Calculated properties

## trigonal HfTaFe₃Be (P3̄m1, #164)
DFT-r2SCAN results
enthalpy of formation: -0.2 eV/atom

## triclinic RbK₃ZnO₃ (P1, #1)
DFT-r2SCAN results
enthalpy of formation: -1.3 eV/atom

## hexagonal CsSnAs (P6₃mc, #186)
r2SCAN+rVV10 results
enthalpy of formation: -0.5 eV/atom

## rhombohedral LaFeO₂ (R3̄m, #166)
r2SCAN+U results
enthalpy of formation: -2.4 eV/atom

## orthorhombic Ag₅I₄Br (Immm, #71)
r2SCAN+rVV10 results
enthalpy of formation: -0.3 eV/atom

## tetragonal silver bismuth sulphide (AgBiS₂) (I4₁/amd, #141)
DFT-r2SCAN results
enthalpy of formation: -0.3 eV/atom
measured: AgBiS2 (phase not stated): formation enthalpy = -118.6 kJ/mol (298 K, EMF)

## tetragonal NaAuC₂ (P4/mmm, #123)
DFT-r2SCAN results
enthalpy of formation: 0.2 eV/atom

## orthorhombic HfWB₄ (Immm, #71)
DFT-r2SCAN results
enthalpy of formation: -0.6 eV/atom